{"formula": "bare W(110)", "case": "surface W atom (bonded to 10 W, and to S of the adsorbate; level with the adsorbate-free surface's top heavy atom; one of 2 alike) beside reacted BuSH (split into C4H9S (on W) and H (on W)), coverage 0.88 per nm²", "xc": "RPBE ΔSCF on r2SCAN+rVV10 geometries", "remark": "its lab check passed, but had no case like this; other products may be lower", "W 4f7/2 BE (vs. EF, one-point calibration to experiment) [eV]": 31.19, "W 4f7/2 CLS relative to the substrate component [eV]": -0.20}